First-principles data

According to r²SCAN+rVV10, GaSb3O6 (R3c) has a heat of formation of -1.5 eV atom⁻¹.
According to r2SCAN, a CoMnYSi₂(104) slab (P4/nmm) has a specific surface energy of 1.7 J m-2.
At the r2SCAN level, CoFe₂Ge (F4̄3m) shows a mass density of 8.76 g/cm3, an energy above the convex hull of competing phases of 47 meV/atom, a cohesive energy (E_coh) of 4.58 eV atom⁻¹ and a N(EF) of 0.67 per eV per atom.
At the r²SCAN+rVV10 level, CuAgPO₄ (P1̄) shows a site magnetic moment (max.) of 0.68 μ_B, a magnetisation μ0M of 0.00 T and an energy advantage of parallel spin alignment over the best alternative arrangement of -9 meV per magnetic atom.
At the r2SCAN level, RhMn₂Ti (P4/mmm) shows a site magnetic moment (max.) of 4.13 μ_B, a magnetisation μ0M of 0.14 T, an abs(P(EF)) of 11 % and an energy advantage of parallel spin alignment over the best alternative arrangement of -209 meV per magnetic atom.
According to r2SCAN, GaSc₃O₄ (R3̄) has a heat of formation of -3.2 eV atom⁻¹.
According to r²SCAN+U, Cu₃SrO₄ (Cmmm) has a mean atomic volume of 13 A^3/atom.
According to isotropic Eliashberg theory in PBEsol, CoP (Pnma) has a superconducting transition temperature from isotropic Eliashberg theory of 0.0 K.
According to r2SCAN, Mg₂SrO₃ (Cmcm) has a heat of formation of -2.9 eV atom⁻¹.
At the r2SCAN level, the (0001) surface of La2Mn3Ni4Ga3 (P6/mmm) shows a specific surface energy of 1.5 J m-2.
According to r2SCAN, Fe3CoAl6 (P4/mmm) has a mean atomic volume of 12 A^3/atom.
According to r²SCAN+rVV10, ordered AlSb₀.₈P₀.₂ (P2₁) has a mean atomic volume of 27 A^3/atom.